{"compound": "Cu substituting for Ni at the coincidence interface of NiAl(110) with Ru(0001)", "system": "substituting on the most open Ni site, one solute atom per 0.93 nm², matched at 8:15 surface cells, rotated by 30°, Ru strained by -0.2% and -2.2%", "method": "r²SCAN", "remark": "not checked against measurements; an idealized interface, with no sites tried inside the Ru", "solute segregation energy, referenced to a substitutional site in bulk NiAl (negative values favour segregation) [eV]": -0.36}
{"compound": "substitutional Cu on the Al sublattice at the Σ7 (321)/[-111] STGB in CsCl-type NiAl", "system": "solute swapped for an Al atom 0.6 Å from the plane of the boundary, one per 0.92 nm² of boundary area", "method": "r²SCAN", "remark": "not checked against measurements", "solute segregation energy, referenced to a substitutional site in bulk NiAl (negative values favour segregation) [eV]": -0.12}